Calculated properties

r²SCAN+D3(BJ)-ATM run on Rb2MgICl3 (Immm) (remark: doubtful: the cell and its end members may not have kept one structure) finished: energy of mixing from Rb2MgI4 and Rb2MgCl4 in the I4/mmm structure = 77.79 meV/atom
DFT-LDA run on Rb2MgI3Cl (Immm) (remark: doubtful: the cell and its end members may not have kept one structure) finished: energy of mixing from Rb2MgI4 and Rb2MgCl4 in the I4/mmm structure = -17.94 meV/atom